Computed values

## wurtzite CdTe (space group P63mc)
GGA-PBE results
c13: 22.45 GPa
c33: 62.43 GPa
c44: 10.89 GPa
ν_VRH: 0.336
polycrystalline longitudinal elastic wave velocity vl: 3.083 km s⁻¹
transverse elastic wave velocity in the polycrystal: 1.534 km s⁻¹
measured: CdTe (F-43m): Poisson's ratio = 0.4, longitudinal speed of sound = 3.08 km/s; CdTe (zincblende, F-43m): transverse speed of sound = 1.7 km/s (300 K)

## ordered Sn0.2Si0.8C (space group I-4m2)
GFN1-xTB (tight binding) results
c13: 134.3 GPa
c33: 298.2 GPa
c44: 142.0 GPa

## ZnSiN2 (space group P3m1)
GGA-PBE results
c13: 76.82 GPa
c33: 367.4 GPa
c44: 72.18 GPa

## Zr2CB (space group P4/mmm), with the lattice vectors of Zr2CN
GGA-PBEsol results
c13: 123.4 GPa
c33: 601.3 GPa
c44: 114.7 GPa
ν_VRH: 0.270
polycrystalline longitudinal elastic wave velocity vl: 8.380 km s⁻¹
transverse elastic wave velocity in the polycrystal: 4.704 km s⁻¹

## ordered InGa0.5Al0.5S3 (space group P-6m2)
PBE+D3(BJ)-ATM results
c13: 46.15 GPa
c33: 150.3 GPa
c44: 40.02 GPa
ν_VRH: 0.336
polycrystalline longitudinal elastic wave velocity vl: 5.397 km s⁻¹
transverse elastic wave velocity in the polycrystal: 2.685 km s⁻¹

## SiSSe (space group P3m1), with the lattice vectors of GeSSe
optB88-vdW results
c13: 6.44 GPa
c33: 23.82 GPa
c44: 12.08 GPa
ν_VRH: 0.197

## InAl2As3 (space group P3m1)
GGA-PBE results
c13: 29.88 GPa
c33: 121.1 GPa
c44: 30.14 GPa
ν_VRH: 0.258
hardness (Vickers, empirical estimate): 5.192 GPa
polycrystalline longitudinal elastic wave velocity vl: 4.979 km s⁻¹

## In2SeS (space group P63mc)
PBEsol+D3 results
c13: 20.17 GPa
c33: 58.30 GPa
c44: 13.10 GPa
ν_VRH: 0.290

## infinite-layer CaCuO2
r²SCAN results
c13: 34.24 GPa
c33: 199.4 GPa
c44: 40.50 GPa
ν_VRH: 0.271
polycrystalline longitudinal elastic wave velocity vl: 6.980 km s⁻¹
transverse elastic wave velocity in the polycrystal: 3.915 km s⁻¹

## Ba2FeNbO6 (space group P4/mmm)
GGA-PBEsol results
remark: not the ground state
c13: 88.78 GPa
c33: 157.5 GPa
c44: 95.76 GPa
maximum atom-resolved spin moment: 3.088 μ_B

## TiNbB2 (space group P4/mmm), with the lattice vectors of TiNbC2
GGA-PBE results
c13: 118.2 GPa
c33: 676.7 GPa
c44: 104.9 GPa
direction-averaged Drude plasma frequency: 6.509 eV
ωp (basal plane): 6.439 eV
intraband plasma frequency ωp (E ∥ c): 6.649 eV

## InAlP2 (space group P3m1)
DFT-LDA results
c13: 41.74 GPa
c33: 162.0 GPa
c44: 31.96 GPa
ν_VRH: 0.286
hardness (Vickers, empirical estimate): 5.942 GPa
polycrystalline longitudinal elastic wave velocity vl: 5.888 km s⁻¹

## S (space group P3121)
PBE+D3(BJ) results
c13: 11.32 GPa
c33: 122.3 GPa
c44: 11.93 GPa
ν_VRH: 0.258
measured: S (amorphous, glassy): Poisson's ratio = 0.379 (273 K)

## ordered Ta0.5Nb0.5C (space group P4/mmm)
r²SCAN results
c13: 161.5 GPa
c33: 661.1 GPa
c44: 176.7 GPa
ν_VRH: 0.240
polycrystalline longitudinal elastic wave velocity vl: 7.390 km s⁻¹
transverse elastic wave velocity in the polycrystal: 4.324 km s⁻¹

## Al2AsSb (space group P3m1)
GGA-PBEsol results
c13: 32.88 GPa
c33: 120.8 GPa
c44: 29.03 GPa
ν_VRH: 0.270
hardness (Vickers, empirical estimate): 4.999 GPa
polycrystalline longitudinal elastic wave velocity vl: 5.117 km s⁻¹

## SnSi5C6 (space group P3m1)
GGA-PBE results
c13: 55.33 GPa
c33: 480.4 GPa
c44: 128.0 GPa